Simulation summary

Q: What does r2SCAN give for the B–H complex (B_Al–H_i) in AlN (charge +1, Cs symmetry, local vibrational mode: the 3rd highest of 3)?
A: The harmonic wavenumber is 964 cm-1, the harmonic frequency with the defect's H replaced by D is 956 cm-1 and the harmonic LVM frequency for ¹⁰B instead of ¹¹B at the defect B site is 991 cm-1.

Q: What does ωB97M-V/C-PCM//B3LYP-D4 give for the splitting of GeF3-OSiH3 (model cluster for the oxide of SiGe) at its Ge–O bond with HF2⁻ as the etchant in aqueous medium (microsolvated by 3 extra waters, 1 mol/L etchant, associative route) (remark: this method missed its lab check; the change with temperature is unreliable)?
A: The common logarithm of the transition-state theory (TST) rate per bond per second in 1 molar etchant at 80 °C is 5.5.

Q: What does ωB97M-V//ωB97X-D3(BJ) give for the gas-phase ion-pair process e⁻ + WCl5(NCO) → WCl5⁺ + NCO⁻ + e⁻ (remark: not checked against measurements)?
A: The thermodynamic threshold (T = 0 K) is 7.67 eV.

Q: What does ωB97X-D3(BJ) give for the transition state of the gas-phase oxidative addition Ir(acac)(CO) + CH4 → IrH(acac)(CH3)(CO) (singlet path, step 2 of 2; acac: acetylacetonate)?
A: The r_C–H (bond cleaved in the reaction) is 1.40 angstrom, the Mayer bond order (MBO) of the C–H bond cleaved during the reaction is 0.40, the r(Ir–C) for the bond made in the reaction is 2.18 angstrom, the MBO of the Ir–C bond that forms in the reaction is 0.65, the r(Ir–H) for the bond made in the reaction is 1.60 angstrom and the MBO of the Ir–H bond that forms in the reaction is 0.62.

Q: What does PBEsol + non-self-consistent spin-orbit coupling on rescaled r2SCAN geometries give for a freestanding [100]-oriented nanowire, 0.95 nm in diameter, of AlPt in P2_13 (wire stoichiometry Al12Pt12, 24 atoms in the 1D unit cell)?
A: The DOS at EF is 0.420 states/(eV atom).

Q: What does transition-state theory on r2SCAN+rVV10 give for the reaction Si-H* + SiH4 → Si-SiH3* + H2 on dimerized (100) face of Si0.5Ge0.5 (2×1 reconstruction, every dimer atom singly H-terminated) (supercell area 1.22 nm², p_gas = 10 Pa) (remark: this method missed its lab check on sticking probabilities; one random arrangement of the alloy; other bonds change too; with estimated vibrations)?
A: The log10 of the site-normalised net rate (s⁻¹) at 150 °C, parallel reactions not considered is -23.0, the log10 of the site-normalised net rate (s⁻¹) at 250 °C, parallel reactions not considered is -18.1, the log10 of the site-normalised net rate (s⁻¹) at 350 °C, parallel reactions not considered is -14.7 and the log10 of the site-normalised net rate (s⁻¹) at 450 °C, parallel reactions not considered is -12.3.

Task: estimate the r2SCAN+rVV10 result for the reaction Si-O + HBr → Si-Br + H-O of one molecule with one Si-O bond in amorphous-phase SiO2 (in the pre-reactive complex for attack at Si in 4-fold O coordination, at a typical 1.61 Å bond to a leaving O that links 2 Si at an angle of 158°) (remark: a learned potential made the glass).
Answer: QTAIM charge of the attacked Si center 3.27 e, Bader charge of the leaving oxygen -1.64 e, q_Bader(Br of the molecule) -0.18 e and q_Bader(transferred H) 0.19 e

Task: estimate the PBEsol on rescaled r2SCAN geometries (VASP) result for Tl_Ge at the (111) CTB in Ge in Fd-3m (q = -1) (remark: not checked against measurements).
Answer: E_seg at the site nearest the fault plane, negative for binding -0.024 eV

Q: What does r2SCAN give for interstitial Ta (Ta_i) in baddeleyite-type HfO2 (remark: this charge state isn't settled)?
A: The Bader charge of the Ta atom in charge state +3 is 2.18 e.

Q: What does ωB97M-V/SMD//B3LYP-D4 with no outer waters give for the replacement of H2O in [PtCl2(H2O)2] by Cl⁻ to form [PtCl3(H2O)]⁻ in aqueous solution (remark: this method missed its lab check; the method's mean absolute error on like measurements is 8.1 log units)?
A: The lg K for complex formation at 25 °C is 11.0 and the ΔrG° at 25 °C is -62.9 kJ/mol.

Task: estimate the r2SCAN with semicore states result for a Ga atom (bonded to 4 O at 1.82 to 1.89 Å) in amorphous multicomponent oxide with In, Ga and Zn cations in a mole ratio of 1:1:4 (defect-free, melt-quenched sample 2) (remark: such values missed their lab check; a learned potential made the glass).
Answer: NQCC C_Q for Ga-71 13.0 MHz

Task: estimate the PBEsol result for a Cl atom occupying an Al lattice site in NiAl in Pm-3m (remark: not checked against measurements).
Answer: defect formation energy relative to the lowest-energy Cl site at the Ni-rich limit where a native defect becomes spontaneous 0.00 eV, defect formation energy relative to the lowest-energy Cl site at the Al-rich limit where a native defect becomes spontaneous 1.25 eV and formation energy above that of the most favorable Cl site, for chemical potentials at the middle of their allowed range 0.26 eV

Q: What does r2SCAN give for a Zn atom (bonded to 4 O; 2.60 Å from the defect) at interstitial H (charge +1; as a hydroxyl; nearest metals Zn at 2.6 Å, Zn at 2.6 Å, In at 2.8 Å, In at 2.9 Å and Ga at 3.2 Å) in amorphous InGaZnO4 of low density (5.24 g/cm³) (remark: such values missed their lab check; a learned potential made the glass)?
A: The zinc-67 quadrupolar coupling C_Q is -18.7 MHz and the η (EFG) is 0.76.

Task: estimate the RPBE//r2SCAN+rVV10 result for the reaction O-H* + (O)2HfCl2* → (O)3HfCl* + HCl (later ligand exchange; following O-H* + HfCl4 → O-HfCl3* + HCl and then O-H* + O-HfCl3* → (O)2HfCl2* + HCl; the grafted Hf is bonded to two O and two OH of the surface) on hydroxylated α-Al2O3(0001), with 15.3 bridging OH per nm² (1.37 nm² cell) (remark: r2SCAN+rVV10 missed its lab check on barriers; no saddle was found).
Answer: activation barrier 0.73 eV and energetic span of the reaction path, desorption included (largest rise from any state to a later one) 0.88 eV

Task: estimate the r2SCAN+rVV10//rev-vdW-DF2 result for the dissociation of adsorbed OH into adsorbed H and O on Ni(111) (remark: not checked against measurements).
Answer: ΔrE for separately adsorbed species -0.03 eV

Q: What does one-shot HSE06 on r2SCAN+rVV10 orbitals and geometries give for I41/amd TiO2 (anatase) as a freestanding (001) slab 6 cation layers thick (2×2 cell, with 1 × (3 O replaced by 2 N) on each face per 57 Å² cell) (remark: not checked against measurements)?
A: The γ_surf (mean of both faces, relative to the crystal and free NH3 and H2O at 0 K) is 2.3 J m⁻², the energy to replace 3 O of the bare film with 2 N, using NH3 and producing H2O (negative if favored) is 4.230 eV and the ionisation potential shift relative to the clean slab (measured from the bulk valence band maximum, averaged over the two faces) is 0.06 eV.